Calculated properties

Within r2SCAN meta-GGA, ordered K<sub>0.75</sub>Na<sub>0.25</sub>Si (space group P2<sub>1</sub>/c) is found to have a bulk modulus K of 18 GPa.
ScHf<sub>2</sub>TiN<sub>4</sub> (scandium hafnium titanium nitride) (space group P2/m) was studied in r2SCAN meta-GGA, where its bulk modulus K equals 239 GPa.